DFT results

1. molybdenum oxytrifluoride (space group Cm, no. 8): r2SCAN+U+rVV10 maximum spin moment within an atomic sphere 0.95 μ_B
2. Nb2Mn3Fe (space group P6_3/mmc, no. 194): r²SCAN maximum spin moment within an atomic sphere 2.44 μ_B, relative energy of the lowest-lying non-altermagnetic spin structure (lowest altermagnet taken as zero) -52 meV per magnetic atom